Simulation summary

According to optB88-vdW//rev-vdW-DF2, the reaction H2* → 2 H* on Ru(10-15) precovered with 14.8 H per nm² (1.35 nm² cell) (remark: the same calculation in rev-vdW-DF2 missed its lab check on clean surfaces' barriers; an adsorbed state may be short-lived; it may split as it lands; the layer has a lower arrangement that the search missed) has an activation energy (Ea) relative to the adsorbed reactant state of 0.08 eV.

According to r2SCAN+rVV10//rev-vdW-DF2, the surface reaction Si3H8* → SiH3SiH2SiH2* + H* over PtSi(011), Si-terminated, axes b < a < c, with a preadsorbed Cl density of 6.3 per nm² (periodic surface cell of 1.58 square nanometres) (remark: the same calculation in rev-vdW-DF2 missed its lab check on clean surfaces' barriers; the surface itself rearranges) has an activation energy (Ea) relative to the adsorbed reactant state of 0.85 eV, an activation energy of the reverse reaction from the separately adsorbed products of 0.78 eV and an apparent activation barrier, referenced to the gas-phase reactant of 0.48 eV.

According to r2SCAN+rVV10//rev-vdW-DF2, the surface reaction SiH3Cl_ad → SiH3_ad + Cl_ad on Si-terminated NbSi2(10-12) in the presence of 5.2 coadsorbed I per nm² (periodic surface cell of 1.53 square nanometres) (remark: the same calculation in rev-vdW-DF2 missed its lab check on clean surfaces' barriers; the saddle has no imaginary mode on a rigid slab; the surface itself rearranges; the layer rearranges into a higher form than its reference, and a lower one may exist) has an activation energy (Ea) relative to the adsorbed reactant state of 0.32 eV and an apparent activation barrier, referenced to the gas-phase reactant of -0.15 eV.

At the optB88-vdW//rev-vdW-DF2 level, adsorbed CH3CH(CH3)NH2 → adsorbed CH3CH(CH3)NH + adsorbed H on η2-CuAl(001) with Al/Cu termination, lattice axes labelled so that b < c < a (remark: the same calculation in rev-vdW-DF2 missed its lab check) shows an activation energy (Ea) relative to the adsorbed reactant state of 0.95 eV and an apparent activation barrier, referenced to the gas-phase reactant of -0.54 eV.

According to rev-vdW-DF2, Ir(CH2CHCH2)3* dissociation to Ir(CH2CHCH2)2(CH2CCH2)* + H* on CH2CHCH2/Ir(111) with 3.1 CH2CHCH2 species/nm² (periodic surface cell of 1.61 square nanometres) (remark: this method missed its lab check on clean surfaces' barriers) has an activation energy (Ea) relative to the adsorbed reactant state of 0.69 eV.

According to rev-vdW-DF2, the reaction SiI3N(CH3)2* → SiI2N(CH3)2* + I* on Si-terminated ZrSi2(021) (axes c < a < b) (remark: this method missed its lab check) has an activation energy (Ea) relative to the adsorbed reactant state of 0.02 eV and an apparent activation barrier, referenced to the gas-phase reactant of -1.05 eV.

According to RPBE//rev-vdW-DF2, the reaction Ni(CH3C(CH2)CH3)* → Ni* + CH3C(CH2)CH3* on Al-terminated NiAl(100) (remark: the barrier may be too low, as DFT didn't follow the whole path) has an activation energy (Ea) relative to the adsorbed reactant state of 1.04 eV.

At the rev-vdW-DF2 level, the reaction Ni(acac)2* → Ni(CH3C(O)CHC(CH2)O)(acac)* + H* on Ni/Si-terminated NiSi(111) precovered with 1.3 acac per nm² (1.54 nm² cell, acac: acetylacetonate) (remark: this method missed its lab check on clean surfaces' barriers) shows an activation energy (Ea) relative to the adsorbed reactant state of 1.16 eV and an apparent activation barrier, referenced to the gas-phase reactant of -0.60 eV.

At the rev-vdW-DF2 level, the reaction MoH2(EtCp)2* → MoH2(cyclo[C(CH2CH2)CHCHCHCH])(EtCp)* + H* on Mo(110) precovered with 9.1 CO per nm² (periodic surface cell of 1.75 square nanometres) (remark: this method missed its lab check on clean surfaces' barriers; an adsorbate's ring lies on the surface, and has nearly left its metal; an adsorbed state may be short-lived; the barrier may be far too high, as the path may not begin at the reactant's lowest pose) shows an activation energy (Ea) relative to the adsorbed reactant state of 2.45 eV.

At the r2SCAN+rVV10//rev-vdW-DF2 level, the reaction (CH3)2NNH2* → CH3N(CH2)NH2* + H* on Rh(111) precovered with 9.9 F per nm² (1.01 nm² cell) (remark: the same calculation in rev-vdW-DF2 missed its lab check on clean surfaces' barriers; the slab's lower magnetic state isn't used) shows an activation energy (Ea) relative to the adsorbed reactant state of 0.43 eV and a ΔEa,app (covered − clean), with gas-phase reference states of -1.48 eV.

According to r2SCAN+rVV10//rev-vdW-DF2, the surface reaction Si2H6(ads) → 2 SiH3(ads) on Si-terminated Mo3Si(110) with 3.7 N(CH3)2 per nm² coadsorbed (periodic surface cell of 1.35 square nanometres) (remark: the same calculation in rev-vdW-DF2 missed its lab check on clean surfaces' barriers; the layer rearranges into a higher form than its reference, and a lower one may exist; an adsorbate has partly split; an adsorbed state may be short-lived; the search may have missed a lower arrangement of the layer) has an activation energy (Ea) relative to the adsorbed reactant state of 0.28 eV.

At the RPBE//rev-vdW-DF2 level, the splitting of SiH2SiH2* into 2 SiH2* on the silicon-terminated (210) plane of HfSi (b the shortest axis, a the longest) shows an activation energy (Ea) relative to the adsorbed reactant state of 0.93 eV.

At the r2SCAN+rVV10//rev-vdW-DF2 level, the reaction AlCl3* → AlCl2* + Cl* on Al-terminated RuAl(100) precovered with 11.2 CO per nm² (periodic surface cell of 1.07 square nanometres) (remark: the same calculation in rev-vdW-DF2 missed its lab check on clean surfaces' barriers; it may split as it lands; the saddle has no imaginary mode on a rigid slab; the layer rearranges into a higher form than its reference, and a lower one may exist) shows an activation energy (Ea) relative to the adsorbed reactant state of 1.15 eV.

According to RPBE//rev-vdW-DF2, the surface reaction Mo(CO)6(ads) → Mo(CO)5(ads) + CO(ads) on Mo/N-terminated β-Mo2N(001) (remark: only an estimate, as no saddle converged) has an activation energy (Ea) relative to the adsorbed reactant state of 0.28 eV and an apparent activation barrier, referenced to the gas-phase reactant of -0.64 eV.

According to rev-vdW-DF2, the decomposition of HBr* to Br* and H* on the (110) surface of Al3Ta, Al-terminated and precovered with 7.2 Br per nm² (periodic surface cell of 1.4 square nanometres) (remark: this method missed its lab check on clean surfaces' barriers; the surface itself rearranges; the layer has a lower arrangement that the search missed; may include a further rebuilding of the surface; the saddle is mainly another motion than the bond's breaking) has an activation energy (Ea) relative to the adsorbed reactant state of 0.30 eV.

According to rev-vdW-DF2, the reaction Si2Cl6* → SiCl2SiCl3* + Cl* on Si/Ti-terminated C54-TiSi2(131) (axes a < b < c) (remark: this method missed its lab check; the saddle is mainly another motion than the bond's breaking) has an activation energy (Ea) relative to the adsorbed reactant state of 0.12 eV and an apparent activation barrier, referenced to the gas-phase reactant of -1.04 eV.